| Formula | Space group | System | Functional | Remark | Result |
|---|---|---|---|---|---|
| BaPt4Al | F-43m | - | DFT (PBEsol) | - | density of states within about 0.2 eV of the Fermi level 0.320 states/eV per atom |
| Mg<sub>4</sub>ScSr | F-43m | +2.4% axial strain in the [110] direction | PET-OMat-S (machine-learned potential) | - | energy relative to the unstrained cell 1.863 meV/atom; uniaxial stress, positive in tension 0.951 GPa |
| IrNbPb | F-43m | - | PET-MAD-S 1.6 (machine-learned potential) | - | lowest optical phonon at the zone centre (negative if imaginary) 159.2 cm⁻¹ |
| ordered PbSe<sub>0.5</sub>S<sub>1.5</sub> | Pm | - | SG4 | - | energy of formation -0.2 eV/atom |
| BiN2F5 | Immm | +3.6% shear strain between [010] and [100] | HSE06+D3(BJ) | - | calculated band gap 4.7 eV |
| CdK<sub>2</sub>Se<sub>4</sub>Si | I-42m | keeping the Ag<sub>2</sub>CdSiSe<sub>4</sub> lattice | DFT (PBEsol) | - | lowest optical phonon at the zone centre (negative if imaginary) -74.01 cm⁻¹ |
| I<sub>6</sub>K<sub>2</sub>LaRb | R3 | - | HSE06+BSE | doubtful | binding energy of the lowest direct exciton 1.629 eV; energy of the lowest bright exciton 3.177 eV; refractive index at 589 nm with excitons 1.956 |
| S<sub>5</sub>SnZn<sub>4</sub> | Imm2 | keeping the SnZn<sub>4</sub>Se<sub>5</sub> lattice | MACE-MPA-0 (machine-learned potential) | - | lowest optical phonon at the zone centre (negative if imaginary) -80.70 cm⁻¹ |
| Mg<sub>3</sub>Pd<sub>2</sub>Sr | P6/mmm | - | r2SCAN meta-GGA | - | density of states within about 0.2 eV of the Fermi level 0.408 states/eV per atom; Drude plasma energy (mean over directions) 5.687 eV; Drude plasma energy (in the basal plane) 4.858 eV; Drude plasma energy (along c) 7.060 eV; resistivity times mean free path, ρλ (mean over directions) 12.83 10⁻¹⁶ Ω m²; resistivity times mean free path, ρλ (in the basal plane) 16.12 10⁻¹⁶ Ω m² |
| Ta<sub>2</sub>TiW<sub>3</sub> | Amm2 | - | PET-MAD-S 1.6 (machine-learned potential) | - | bulk modulus 176 GPa |
| ordered Ge<sub>0.5</sub>Si<sub>0.5</sub>O<sub>2</sub> | Cmmm | +1.5% [001]/[100] shear strain | PET-OMat-S+D3(BJ) (machine-learned potential) | - | mean lattice thermal conductivity at 300 K 48.52 W/(m K); mean lattice thermal conductivity at 300 K with a single isotope of each element 50.77 W/(m K) |
| ordered Hf<sub>0.5</sub>Zr<sub>1.5</sub>PtN | P3m1 | - | HISS | - | calculated band gap 0.0 eV |